[hybrid DFT (HSE06)] alpha-Al2O3 (R-3c), Hf on Al's site next to N on O's site, in its lowest form at each charge (remark: the supercell may bias an open shell's anisotropy; not checked against measurements): change in defect formation energy at -1.5% volumetric strain under hydrostatic deformation, charge state +1, Fermi level at the VBM = 301 meV, change in defect formation energy at +1.5% volumetric strain under hydrostatic deformation, charge state +1, Fermi level at the VBM = -291 meV, ΔE_form (-2% biaxial strain, (001) plane, q = +1, EF at VBM) = 749 meV, ΔE_form (+2% biaxial strain, (001) plane, q = +1, EF at VBM) = -501 meV, formation energy at -1% strain under [100] uniaxial stress relative to the unstrained crystal, charge state +1, energetically most favourable orientation, Fermi level at the valence band maximum = 120 meV, formation energy at +1% strain under [100] uniaxial stress relative to the unstrained crystal, charge state +1, energetically most favourable orientation, Fermi level at the valence band maximum = -109 meV
[DFT (r2SCAN)] an N vacancy with added 2 H near the interface of Al2O3 on GaN(0001), 0.9 Å into the GaN from interface 2, the N face, (000-1), of GaN against Al2O3 (remark: one site in one model; includes a wider rearrangement of the stack; the defect moves or rebonds away from this site; an unsure charge correction; the passivant doesn't stay bonded at the defect; not checked against measurements): binding energy (positive if bound) relative to 2 separate atoms of interstitial H 5.1 Å into the GaN (Fermi level at the VBM of GaN) = 0.84 eV
[rev-vdW-DF2] α-cristobalite SiO₂(101) slab bearing 4.9 single silanols (≡Si-OH) per square nanometer of surface, band of the skeletal bend at C bonded to three C and N (mixed with the skeletal bend at Mo bonded to three N and O; rock of CH3 bonded to C; one mode per cell) at the reacting site after the step O-H* + Mo(NtBu)2(NMe2)2 → O-Mo(NtBu)2(NMe2)* + HNMe2, A_cell = 1.6 nm² (remark: not checked against measurements; the product may have lower forms): out-of-plane IR intensity per cell = 0.7 km/mol
[HSE06 ΔSCF on r²SCAN geometries] monoclinic hafnium(IV) oxide (P2₁/c), In–F defect pair (In_Hf–F_O), charge -2, on the O site with 3 Hf at 2.04 to 2.14 Å, atom: Hf with 6 O at 2.00 to 2.33 Å and 1 F at 2.33 Å, 2.2 Å from the defect (remark: such values missed their lab check, which had only other elements; the frozen core may make Hf's shifts 10 to 20% too large): change in hafnium 4f binding energy from its perfect-crystal value = -0.53 eV